- Li2TaNbO6 (space group R-3), (11-20) surface, 7.8 Å film: PBE conduction band minimum below the vacuum level 4.20 eV